| Formula | Symmetry | Case | Theory | Remark | Result |
|---|---|---|---|---|---|
| triclinic V4SrO10 | P-1 | Na dopant on a vanadium site (site 2 of 4), 1 in every 8 substituted | r²SCAN+D3(BJ)-ATM | - | net spin moment of the cell 0.000 μB; largest spin moment on one atom 0.883 μB |
| tetragonal Bi2MgSrCs2 | P-4m2 | Ag dopant on a Mg site, 1 in every 4 substituted | r²SCAN+D4 | - | net spin moment of the cell 1 μB; largest spin moment on one atom 0.121 μB |
| tetragonal ordered Sn0.5Ge2Si0.5N4 | I-4 | In dopant on a Ge site, 1 in every 8 substituted | rVV10 | - | net spin moment of the cell 0.998 μB; largest spin moment on one atom 0.301 μB |
| monoclinic MgBaSiS4 | P2_1/m | Sb dopant on a Mg site, 1 in every 4 substituted | r²SCAN+SOC | - | net spin moment of the cell 0.938 μB; largest spin moment on one atom 0.344 μB; largest orbital moment on one atom, in size 0.006 μB |
| triclinic Rh2BaF12 | P-1 | O dopant on a F site (site 2 of 6), 1 in every 24 substituted | rVV10 | - | net spin moment of the cell 9 μB; largest spin moment on one atom 1.055 μB |
| tetragonal Be4KAs3 | P4/mmm | neutral As-site vacancy (8-fold site), supercell size: 32 atoms | HSE12s | doubtful | net spin moment of the cell 0.998 μB |
| rhombohedral TiZnF6 | R-3 | Ga dopant on a Zn site, 1 in every 4 substituted | DFT (LDA) | - | net spin moment of the cell 1 μB; largest spin moment on one atom 0.268 μB |
| epsilon-TaN | P-62m | Cr dopant on a Ta site (6-fold site), doped with 5.56% chromium | hybrid DFT (HSE06) | doubtful: the cells may differ in a second way, such as a distortion that only some of them made, so their differences needn't come from the stated change | net spin moment of the cell 2.261 μB; largest spin moment on one atom 2.480 μB |
| cubic CdTe | - | Ta dopant on a Cd site, 1 in every 16 substituted | mTASK | doubtful: the moment doesn't fit the electron count, so bands are partly filled on this k-mesh | net spin moment of the cell 1.252 μB; largest spin moment on one atom 1.010 μB |
| tetragonal RuCs4O4 | I4/m | N dopant on an O site, 1 in every 16 substituted | r²SCAN+D3(BJ)-ATM | not the ground state | net spin moment of the cell 7 μB; largest spin moment on one atom 1.152 μB |
| rhombohedral YLa3O6 | R-3 | Pb dopant on an Y site (site 1 of 2), 1 in every 4 substituted | SCAN+rVV10 | - | net spin moment of the cell 1 μB; largest spin moment on one atom 0.269 μB |
| rhombohedral TaLaBa2O6 | R-3 | Sr dopant on a Ta site, 1 in every 4 substituted | N12 | - | net spin moment of the cell 3 μB; largest spin moment on one atom 0.343 μB |
| Ni2GeO4 | Fd-3m | P substituting for O, 1 in 32 | r²SCAN+rVV10 | - | net spin moment of the cell 31 μB; largest spin moment on one atom 1.680 μB |
| monoclinic PdCs2Sb2 | C2/c | Ir dopant on a Pd site, 1 in every 6 substituted | DFT (LDA) | - | net spin moment of the cell 0.993 μB; largest spin moment on one atom 0.473 μB |
| rhombohedral TaFeMg2O6 | R3 | Cl dopant on an O site (site 1 of 2), doped with 2.38% chlorine | DFT (PBEsol) | not the ground state; doubtful: the cell isn't fully relaxed | net spin moment of the cell 34 μB; largest spin moment on one atom 3.780 μB |
| NiTeO2 | R-3m | F substituting for O, 1 in 16 | hybrid DFT (HSE06) | - | net spin moment of the cell 0.780 μB; largest spin moment on one atom 1.736 μB |
| orthorhombic ordered Rb0.8K0.2I | Immm | neutral I-site vacancy (site 1 of 3), supercell size: 30 atoms | DFT (PBEsol) | doubtful: the moment doesn't fit the electron count, so bands are partly filled on this k-mesh | net spin moment of the cell 0.793 μB; largest spin moment on one atom 0.021 μB |
| defect chalcopyrite Al2CdS4 | - | Zn dopant on an Al site (site 2 of 2), 1 in every 10 substituted | DFT (PBEsol) | - | net spin moment of the cell 0.998 μB; largest spin moment on one atom 0.091 μB |
| tetragonal PtCs2H4 | P4_2/mnm | neutral Cs-site vacancy, supercell size: 28 atoms | DD-r²SCANH | - | net spin moment of the cell 1 μB; largest spin moment on one atom 0.228 μB |
| rhombohedral MgCsH3 | R-3m | Na dopant on a Mg site (site 1 of 2), doped with 8.33% sodium | PBEsol+D3(BJ) | doubtful | net spin moment of the cell 0.344 μB; largest spin moment on one atom 0.029 μB |
| wolframite-type MoMgO4 | P2/c | Hf dopant on a Mg site, 1 in every 4 substituted | DFT (r2SCAN) | - | net spin moment of the cell 2 μB |
| monoclinic YLaSiO5 | Pc | Sb dopant on a Si site (site 1 of 2), 1 in every 4 substituted | DFT (r2SCAN) | - | net spin moment of the cell 1 μB; largest spin moment on one atom 0.212 μB |
| hexagonal diamond Si | P6_3/mmc | Nb at a substitutional site, 1 in every 36 substituted | DFT (PBEsol) | - | net spin moment of the cell 0.999 μB; largest spin moment on one atom 0.559 μB |
| monoclinic RbGeFBr2 | P2_1/m | Ga dopant on a Ge site, 1 in every 6 substituted | DFT (r2SCAN) | - | net spin moment of the cell 1 μB; largest spin moment on one atom 0.142 μB |